Within r²SCAN+rVV10, a gain peak (mostly the antisymmetric C-H stretch of CH3 bonded to C) in the infrared difference spectrum (after less before, reacting groups only, field normal to the surface, 20 cm-1 line width) of the step Si-H* + Hf(NEtMe)4 → Si-Hf(NEtMe)3* + HNEtMe on (111) face of silicon with one hydrogen atom chemisorbed on each outermost atom (1.2 nm² supercell) (remark: not checked against measurements; this method's intensities are noisy on Si and Ge, and weak ones by twofold or more; the product may have lower forms) is found to have an infrared intensity gained (per cell, as that of one line of the same height) of 39 km/mol.